Simulation summary

PET-OMat-S (machine-learned potential) run on Zr3S2Se2Te2 in P3m1, P3m1 order with 21% unlike pairs (remark: doubtful: it includes the strain energy of another functional's geometry) finished: total energy with respect to the P3m1 configuration with 16% unlike-atom pairs = -35.16 meV atom⁻¹